First-principles data

We ran HSE06 on a gallium-for-aluminum substitution next to a nitrogen-for-oxygen substitution in corundum (alumina) (charge +2, spin 1/2, about C1 symmetry, nucleus: Al with 5 O at 1.84 to 1.96 Å and 1 N at 2.10 Å, 2.1 Å from the atom with the most spin) (remark: the isotropic part lacks core polarization) and found that its principal ²⁷Al hyperfine coupling of smallest magnitude is -10.6 MHz, its intermediate-magnitude principal value of the ²⁷Al hyperfine tensor is -17.5 MHz and its aluminum-27 A-tensor principal value with the largest magnitude is -17.8 MHz. We ran HSE06 on a beryllium-for-aluminum substitution next to a magnesium-for-aluminum substitution in wurtzite aluminum nitride (charge 0, spin 1, about C1 symmetry, nucleus: Al with 4 N at 1.87 to 1.90 Å, 1.88 Å from the atom with the most spin) (remark: the isotropic part lacks core polarization) and found that its principal ²⁷Al hyperfine coupling of smallest magnitude is -12.9 MHz, its intermediate-magnitude principal value of the ²⁷Al hyperfine tensor is -14.4 MHz and its aluminum-27 A-tensor principal value with the largest magnitude is -14.6 MHz.